Calculated properties

Al1 Hf1 Se1 (P4/nmm) by optB86b-vdW → formation energy -0.80 eV/atom
Nb5 Si4 Ta1 (P4/m) by hybrid DFT (HSE06) → formation energy -0.77 eV/atom